DFT results

crystal; symmetry; case; method; result; measured
1T-SnSe2; -; sheet, 2-layer; LDA; electron affinity 5.52 eV; SnSe2 (P-3m1): electron affinity = 5.18 eV (n-type)
Pb2ZrTiO6; Amm2; -; PBE; bulk modulus 62 GPa; PbZr0.5Ti0.5O3 (alloy): bulk modulus = 76 GPa (ceramic, sample possibly porous)